Crystal  Space group  Case  Theory  Remark  Result
Ru2Ir2Co  R3m  (11-20)-oriented surface, 5.3 Å slab  PBEsol+DMFT  -  max. long-lived d moment (PM state) 1.015 μB; maximum equal-time d-shell moment 1.714 μB; effective mass enhancement 1.842
Mo5S6Se4  Cm  -  r²SCAN+D3(BJ)  -  average interlayer spacing 6.322 Å
BeSe17  P1  -  HSE06+D3(BJ)  -  calculated max. energy gap near E_F 0.945 eV; calculated gap between the highest occupied and lowest unoccupied levels 0.945 eV
Y2SiS  I41/amd  neutral S interstitial, 32-atom cell, from the pure elements  GGA-PBEsol  -  formation energy E_f 0.26 eV
TaNbN2  P-62m  (10-10)-oriented surface, 14.6 Å slab  GGA-PBEsol  -  average DOS within approximately ±0.2 eV of the Fermi level 0.333 states/eV per atom
Ba3Sr2Pd  Immm  (100)-oriented surface, 8.7 Å slab  GGA-PBEsol  -  specific surface energy 0.47 J/m²
Ga8TeSe4S3  P3m1  Sn_{Ga} (site 1 of 8), substituted fraction x = 1/24  DFT-LDA  doubtful  calculated gap between the highest occupied and lowest unoccupied levels 0.000 eV
NbMoN  P4/nmm  V_{Nb}×, 24-atom host supercell  GGA-PBEsol  -  average DOS within approximately ±0.4 eV of the Fermi level 0.428 states/eV per atom
gallium(III) nitride (GaN)  -  (110)-oriented film, ≈8 Å thick, Ga → Sc substitution at the outermost Ga sites  HSE06 hybrid DFT  -  valence band maximum below the vacuum level 3.45 eV
SrZn2AlSi  I4mm  neutral Si vacancy, 25-atom cell, from the pure elements  GGA-PBEsol  -  formation energy E_f 1.89 eV
PtCu3Al3  R3m  Pt_{Al}× (next to 6 Al and 6 Cu), 28-atom host supercell  r2SCAN meta-GGA  -  average displacement of first-nearest-neighbor atoms away from the defect site 0.032 Å; displacement d_max of the most displaced host atom 0.068 Å
Zr2TiPd2Ni2As4  P1  -  rVV10  -  calculated gap between the highest occupied and lowest unoccupied levels 0.000 eV